Simulation summary

| crystal | case | method | remark | Ru Bader charge (ground state) [e] | atoms-in-molecules (AIM) charge on Ru with the core vacancy present and its charge counted [e] | screening electrons gained by the adsorbate with the core hole (Bader count, which overstates charge transfer) |
|---|---|---|---|---|---|---|
| pristine Rh(111) | Ru atom (in C5H5Ru; bonded to 5 C, and to 3 Rh of the surface) of the adsorbed product of the step RuCp2 → Ru(C5H5)* + C5H5*, at a coverage of 1.01/nm² | r2SCAN on r2SCAN+rVV10 geometries | the product may have lower forms | 0.37 | 0.06 | 1.17 |